First-principles data

Bi2 O1 Sr3 in Cmcm, #63
functional: r2SCAN+rVV10
volume: 30.5 Å3/atom

O1 Y4 Zn2 in C2/m, #12
functional: r²SCAN
mass per unit volume: 5.46 g/cm³
formation energy ΔEcp relative to the most competing phases: 53 meV per atom
cohesive energy of the solid: 4.28 eV per atom
electronic density of states at the Fermi level N(EF): 0.53 per eV per atom

Sr4BiNTe in P4/nmm, temperature: 600, bands: hse06, carriers: holes, doping: 19
functional: r2SCAN's bands fitted to HSE06's (with spin-orbit coupling)
Eg used (HSE06+SOC): 1.03 eV

In4(P2S6)3 in P21/c
functional: r2SCAN+rVV10
modulus of elasticity in shear: 17 GPa
Young modulus: 43 GPa

YMo16O44 in P1
functional: r2SCAN+U
magnetic moment: 0.02 Bohr magnetons per atom

In1 N1 O1 Zn1 in Pmc2_1, #26
functional: r²SCAN
mass per unit volume: 6.38 g/cm³
formation energy ΔEcp relative to the most competing phases: 51 meV per atom
cohesive energy of the solid: 3.69 eV per atom

Fe3 Ni1 in Cmmm, #65
functional: r²SCAN
volume: 11.5 Å3/atom

InAlSb2 in P-4m2, temperature: 300
functional: HSE
phonon thermal conductivity along c at 300 K from Boltzmann transport calculations with the HSE06 hybrid functional: 15.26 W/mK

sodium chloride
functional: r2SCAN+rVV10
mass per unit volume: 2.27 g/cm³
formation energy ΔEcp relative to the most competing phases: -511 meV per atom
cohesive energy of the solid: 3.37 eV per atom
observed: density 2.163 g/cm³ (halite, at STP), cohesive energy 3.2 eV per atom (single crystal, from experimental ionic cohesive energy, ionization energy and electron affinity)

Ga5 Mn4 Ru1 in P4/m, #83, (210) surface
functional: r²SCAN
workfunction: 4.25 eV

Ca2 Fe1 N2 in C2/m, #12
functional: r²SCAN
remark: without scattering by spins
κ_lat along the a axis at 300 K from the phonon Boltzmann equation in r2SCAN: 9.70 W/mK
component of the lattice thermal conductivity tensor along b at 300 K (DFT-r2SCAN, BTE): 10.04 W/mK
r2SCAN BTE lattice thermal conductivity along c at 300 K: 7.76 W/mK
directionally averaged lattice thermal conductivity κl at 300 K for a monoisotopic composition (Peierls–Boltzmann equation, r2SCAN): 9.95 W/mK
lattice contribution to the thermal conductivity at 300 K, maximized over direction (Boltzmann equation, r2SCAN functional): 12.01 W/mK

alpha-NaFeO2-type SrHfN2, (10-14) surface
functional: r²SCAN
valence band maximum below the vacuum level: 2.93 eV

LiY6Ni2 in Immm, (100) surface
functional: r²SCAN
surface energy σ: 1.02 J/m^2

MgMnTi2O6 in R3
functional: r2SCAN+U
mass per unit volume: 4.26 g/cm³
formation energy ΔEcp relative to the most competing phases: 3 meV per atom

V2GaC MAX phase
functional: r²SCAN
√⟨v_F²⟩: 3.49 10⁵ m/s
plasma frequency along the a axis: 4.48 eV
plasma frequency for light polarized along b: 4.48 eV
plasma frequency ωp along c: 2.84 eV

Cd1 Mg2 Te3 in Cc, #9
functional: HSEsol, of the electrons alone, at long wavelengths
optical anisotropy Δn: 0.005
n: 2.366